## Ti2AlC in No. 194, V_Ti–P complex, P next to 5 Ti and 7 Al, one Al atom moved from its own site to a site of Ti
DFT-r2SCAN results
lowest of the three local vibrational mode energies of P (host atoms fixed): 10 meV
P LVM energy (middle of 3 modes, fixed host): 19 meV
energy of the highest of the three local vibrational modes of P in a frozen host lattice: 30 meV

## titanium trialuminide (TiAl3) in No. 139, P_i migration, on the way P takes a site of Al and pushes that atom out, at the highest saddle for diffusion in three dimensions, P next to 5 Al and 2 Ti, host Al displaced off the lattice sites
DFT-r2SCAN results
lower vibrational energy ħω of P perpendicular to the migration path (host atoms fixed): 35 meV
ħω of P (stiffer of two modes perpendicular to the path, fixed host): 62 meV

## Mo3Al in No. 223, V_Mo–P complex, P next to 11 Mo and 1 Al, one Al atom moved from its own site to a site of Mo
DFT-r2SCAN results
lowest of the three local vibrational mode energies of P (host atoms fixed): 26 meV
P LVM energy (middle of 3 modes, fixed host): 30 meV
energy of the highest of the three local vibrational modes of P in a frozen host lattice: 30 meV

## nickel monosilicide (NiSi) in No. 62, P_i migration, at rest P takes a site of Si and pushes that atom out, at the highest saddle for diffusion along [010], P next to 4 Si and 6 Ni
DFT-r2SCAN results
lowest of the three local vibrational mode energies of P (host atoms fixed): 38 meV
P LVM energy (middle of 3 modes, fixed host): 44 meV
energy of the highest of the three local vibrational modes of P in a frozen host lattice: 47 meV

## Ni2Al3 in No. 164, P interstitial defect (P_i), another low site, P takes a site of Al and pushes that atom out, P next to 5 Ni and 4 Al, host Al displaced off the lattice sites, 0.19 Å from the nearest ideal Al site
DFT-r2SCAN results
lowest of the three local vibrational mode energies of P (host atoms fixed): 22 meV
P LVM energy (middle of 3 modes, fixed host): 34 meV
energy of the highest of the three local vibrational modes of P in a frozen host lattice: 38 meV